First-principles data

Compound & System & Method & Remark & Barrier for the wall to step through the defect (easier direction) [eV] & Barrier for the wall to step through the defect (harder direction) [eV] & Highest overall climb for the wall to pass the defect (easier direction) [eV] & Highest overall climb for the wall to pass the defect (harder direction) [eV] & Barrier for the same area of wall without the defect [eV] \\
\hline
Zr_Hf at the 180° domain wall on (110) in polar orthorhombic Hf0.5Zr0.5O2 (space group Pca2_1) & with the tetragonal pattern reversed and the polar layers in register, cations ordered in planes that alternate along c, charge 0, defect at (0.5, 0.5, 0) of the non-polar parent's cell, one defect per 74 Å² of wall, wall moving with oxygen crossing the cation plane & LDA on r2SCAN+rVV10 geometries & not checked against measurements; depends on the cell's width & 0.244 & 0.275 & 0.281 & 0.282 & 0.257 \\